We ran r2SCAN+rVV10 on rev-vdW-DF2 geometries on an ordered monolayer of the phosphonic acid C12H27O3P (R-PO(OH)2 → RPO3* + H2, R = dodecyl) on bare NiAl(110) (4.33 molecules per nm², 1 per cell) (remark: this kind of calculation missed its lab check; such changes were mostly too negative) and found that its work function change upon coating is -2.20 eV.
We ran DD-r2SCAN on Si-site P paired with Si-site Al (PSi–AlSi) in hafnon (HfSiO$_{4}$) (most favourable atomic arrangement for each defect charge) (remark: the supercell may bias an open shell's anisotropy; not checked against measurements) and found that its biaxial strain coefficient of the formation energy ((001) plane, tensile strain positive) in charge state +1, Fermi energy at the valence-band maximum is -57 meV/%, its strain derivative of the defect formation energy for uniaxial stress along [100] (tensile strain positive), charge state +1, E$_{F}$ at the VBM, minimum over defect orientations is -66 meV/% and its formation energy change per unit tensile strain under [100] uniaxial stress, highest value over orientations, q = +1, E$_{F}$ at the valence band maximum is 12 meV/%.
We ran DD-PBE0 on HSE06 geometries on Ga-site Li (LiGa) in monoclinic Ga$_{2}$O$_{3}$ (charge +1, spin 3/2, on the Ga site with 4 O at a mean 1.84 Å, about Cs symmetry, nucleus: Ga with 6 O at 1.93 to 2.06 Å, 4.39 Å from the atom with the most spin, mean of 2 alike) (remark: the ground state is unsure) and found that its net spin within the atom's Voronoi cell is -0.006 electrons.
We ran PBEsol on r2SCAN geometries on substitutional beryllium on an titanium site in a-Ti$_{35}$Al$_{15}$N$_{50}$ (avg. over sites) (remark: not checked against measurements; a learned potential made the glass; only 1 site gave a value; sites were chosen for an easy hop of the host's atom) and found that its defect-pair binding energy with a neighbouring V_Ti (positive: attractive, negative: repulsive) is -0.45 eV, its energy barrier for hopping into an adjacent Ti vacancy is 0.25 eV and its relative activation energy for vacancy hopping vs Ti (barrier difference less binding) is -0.02 eV.
When the reaction Hf-O + HBr → Hf-Br + H-O of one molecule with one Hf-O bond in non-crystalline Hf$_{2}$Si$_{2}$O$_{5}$N$_{2}$ (lowest of all such bonds tested) is calculated with r2SCAN+rVV10 (remark: this method missed its lab check on reaction energies; a learned potential made the glass; the search is unsure in glasses with a metal; the attacked bond doesn't fully break), the overall reaction energy from the free gas molecule and guest-free glass to the product (negative if downhill) is -1.28 eV.
We ran ωB97X-D3(BJ) on the gas-phase reaction Hf(CH3O)(MeCp)2(CH3) + cyclo[OSiH2OSiH2] → Hf(OSiH2OSiH2(cyclo[C(CH3)CHCHCHCH]))(CH3O)(MeCp)(CH3) (second reactant: a molecular model of a siloxane ring of two Si; surface modeled: silica) and found that its net atomic charge of Hf in the product from Hirshfeld population analysis is 0.69 e and its Hirshfeld partial charge on Si at the reaction center of the product is 0.40 e.
When the saddle point for F migration into the Ru(0001) surface (the most weakly bound atom of an adsorbed layer of 5.2 F atoms/nm² (3 per cell), with the others left on the surface, between its most stable site on the surface and that 2.15 to 4.3 Å deep) is calculated with rev-vdW-DF2 (remark: the saddle leads to a state with a displaced host atom; the saddle leads to a state with another adatom moved), the F height above the topmost atoms of the clean surface is -1.29 angstrom, the r(F–nearest Ru) is 1.96 angstrom, the r(F···F) to the closest other F in the layer is 3.82 angstrom and the Bader net atomic charge Q(F) is -0.69 e.
We ran r2SCAN+rVV10 on a neutral Sc atom on Al's site in clean AlN(0001)-(2×2) surface with Al adatoms (A = 1.00 nm² per surface cell) (remark: includes a rearrangement of the surface) and found that its mean length of the Sc atom's bonds to the host (in an adatom's place) is 2.83 Å.
When substitutional F at the O site in amorphous InGaZnO$_{4}$ quenched at 3 K/ps (site bonds in the undoped host: Ga–O 1.82 Å, Zn–O 1.91 Å, In–O 2.07 Å, E$_{F}$ = E$_{VBM}$ + E$_{g}$, atomic references ½F$_{2}$ and ½O$_{2}$) is calculated with HSE06 (relaxed in HSE06) (remark: a learned potential made the glass; not checked against measurements; one site in one model), the ΔE$_{f}$ (charge +1) is -0.18 eV.
We ran harmonic transition-state theory on optB88-vdW//rev-vdW-DF2 on CH$_{3}$CH(CH$_{3}$)NCHCH$_{3}$* dissociation to CH$_{3}$CH(CH$_{3}$)NCCH$_{3}$* and H* on NiSi(010) with mixed Ni/Si termination (indexed with b < a < c) (remark: the same calculation in rev-vdW-DF2 missed its lab check on barriers) and found that its log₁₀ of the forward rate constant k$_{f}$ (s⁻¹) at 200 °C is 6.8, its log₁₀ of the forward rate constant k$_{f}$ (s⁻¹) at 300 °C is 7.9, its log₁₀ of the forward rate constant k$_{f}$ (s⁻¹) at 400 °C is 8.8, its log10 k$_{b}$ (s⁻¹ per site, unit coverages) at 300 °C is 6.2 and its log10 of the reaction probability per incident gas molecule at 300 °C is 0.0.
When Zr-site Y paired with Zr-site Ge (YZr–GeZr) in baddeleyite (ZrO$_{2}$) (most favourable atomic arrangement for each defect charge) is calculated with r2SCAN meta-GGA (remark: the pair may not be bound; not checked against measurements), the minimum principal component of the elastic dipole tensor, charge state -3, Fermi level at the valence band maximum (positive for expansion) is 14.7 eV, the intermediate principal value of the elastic dipole tensor (positive = expansive) for charge state -3, Fermi level at the VBM is 17.3 eV and the P$_{max}$(q = -3, E$_{F}$ = E$_{VBM}$), largest eigenvalue of the elastic dipole tensor (positive = expansion) is 29.8 eV.
When PtCl2(CO)2 + CH3C(O)OH → Pt(CH3C(O)O)Cl(CO)2 + HCl (protonolysis, gas phase) is calculated with ωB97X-D3(BJ), the newly formed H–Cl bond distance in product 2 is 1.28 angstrom and the Mayer bond order between the newly bonded H and Cl atoms in the second product is 0.99.
We ran RPBE on rescaled r2SCAN geometries on the Cl interstitial (Cl$_\text{i}$) in Ni$_{2}$Al$_{3}$ [P-3m1] (most stable configuration, Cl chemical potential from HCl (reactant) and H$_{2}$ (product)) (remark: not checked against measurements; the lowest interstitial has a host atom off its site, which may take a high barrier to reach; in the undisturbed crystal it would dissolve less, bind to vacancies much more strongly and perhaps move faster) and found that its solution energy E$_{sol}$ excluding zero-point energy is 2.94 eV and its impurity solution energy after r2SCAN zero-point correction is 2.93 eV.
We ran GGA-PBEsol on Hf migration by the vacancy mechanism in θ-Al2O3 [C2/m] (path: the lowest for long-range travel along one line, on Al's site, paired with a vacancy of Al, charge -2) (remark: a rival form or path lies close; not checked against measurements) and found that its migration volume (positive if pressure raises the barrier) is -0.4 Å³, its slope of migration energy vs. tensile biaxial strain in the (001) plane is 64 meV/% and its dE_m/dε (uniaxial stress ∥ [100], tensile ε > 0) is 9 meV/%.
When an ordered monolayer of the aminosilane C10H17NSi (O-H* + R-SiMe2(NMe2) → O-SiMe2R* + HNMe2, R = phenyl) on α-quartz SiO2(10-10) with 7.6 vicinal silanols per nm² (2-molecule cell, 2.55 molecules/nm²) is calculated with rev-vdW-DF2 (remark: this kind of calculation missed its lab check; such changes were mostly too negative), the ΔΦ (vacuum level shift, no band bending) is -1.14 eV.
When Ga diffusing by the vacancy mechanism in WC [P-6m2] (substitutional on the C site, paired with V_C) is calculated with r2SCAN meta-GGA, the gallium Bader net charge in the minimum-energy state is -0.36 e, the magnetic moment of Ga in the lowest-energy state is 0 μ_B, the relaxation volume Ω$_{rel}$ of the lowest-energy state is 10.4 Å³, the minimum Ga-W distance in the ground state is 2.32 angstrom and the minimum Ga-C distance in the ground state is 2.84 angstrom.
When an O vacancy with added S near the interface of amorphous SiO2 on amorphous InGaZnO4 (0.3 Å into the amorphous SiO2 from interface 1) is calculated with HSE06 hybrid DFT (remark: one site in one model; a metastable level; includes a wider rearrangement of the stack; its depth differs with its charge; this method missed its lab check), the +3/+2 trap level above the valence band edge of amorphous InGaZnO$_{4}$ is 0.03 eV and the +2/+1 trap level above the valence band edge of amorphous InGaZnO$_{4}$ is 2.32 eV.
When a Hf atom (bonded to 4 I, and to Ge of the surface) of intact adsorbed HfI4 on clean (100) surface of germanium with p(2×2) ordering of buckled dimers (at a coverage of 0.78/nm²) is calculated with r2SCAN ΔSCF on r2SCAN+rVV10 geometries (remark: its lab check passed, but had no case like this; its calibration, in a metal, may not carry over; less sure, as electrons probably drifted into a level that the hole pulls down; less sure for a transition metal in a compound), the Hf 4f7/2 binding energy (referenced to the vacuum level of the adsorbate-free surface, calibrated to one measured line) is 21.50 eV.
We ran r2SCAN+rVV10 on the ligand transfer F* + Si(CH3)3(NMe2) → NMe2* + SiF(CH3)3, which hands NMe2 to a top Al atom (originally bonded to 6 F) on sixfold-coordinated site on the α-AlF$_{3}$ (01-12) surface (surface area of 1.92 nm² per cell) and found that its nitrogen-aluminum distance in the transition-state geometry, for the bond that forms is 1.94 angstrom, its silicon-fluorine distance in the transition-state geometry, for the bond that forms is 1.88 angstrom, its Si-N separation at the saddle point (bond broken in the reaction) is 2.52 angstrom, its F-Al separation at the saddle point (bond broken in the reaction) is 3.09 angstrom and its lower bound on the barrier's imaginary frequency along the reaction coordinate at the transition state is 121 cm^-1.
We ran r2SCAN+rVV10//rev-vdW-DF2 on the reaction Co(Cp)* → Co(cyclo[CCHCHCHCH])* + H* on Co/Si-terminated CoSi2(110) (remark: the same calculation in rev-vdW-DF2 missed its lab check) and found that its intrinsic activation energy of the surface step, from the adsorbed reactant is 1.04 eV.
When the CHC(O)CHCO + O → CC(O)CHCO + OH reaction with all species adsorbed on Rh(100) is calculated with RPBE//rev-vdW-DF2 (remark: not checked against measurements), the ΔE of reaction with adsorbates at infinite separation is -0.29 eV.
We ran DD-PBE0 on the Cl_O defect in a-In-Ga-Zn-O with a cation ratio of In:Ga:Zn = 4:2:3 (O site, d(In–O) = 2.05, 2.10, 2.11 Å in the defect-free cell) (remark: a learned potential made the glass; not checked against measurements; one site in one model; includes a lasting rearrangement of the glass) and found that its Fermi level, counted upwards from the conduction band minimum, at which the ion takes two electrons and parts into a neutral O vacancy and a distant ion (charge +1) is 0.27 eV.
When the gas-phase protolysis RhCl(CO)2 + CH3SH → Rh(CH3S)(CO)2 + HCl is calculated with ωB97X-D3(BJ), the ΔS$_{r}$(T = 298 K, P = 1 bar) is -37.1 J/(mol K) and the zero-point energy correction to the reaction enthalpy is -4.9 kJ mol⁻¹.
We ran DD-r2SCAN on Ag on Zn's site next to a vacancy of O in wurtzite ZnO [P63mc] (in its lowest form at each charge) (remark: not checked against measurements) and found that its minimum principal component of the elastic dipole tensor, charge state -1, Fermi level at the valence band maximum (positive for expansion) is -4.4 eV, its intermediate principal value of the elastic dipole tensor (positive = expansive) for charge state -1, Fermi level at the VBM is -4.2 eV and its P$_{max}$(q = -1, E$_{F}$ = E$_{VBM}$), largest eigenvalue of the elastic dipole tensor (positive = expansion) is -2.6 eV.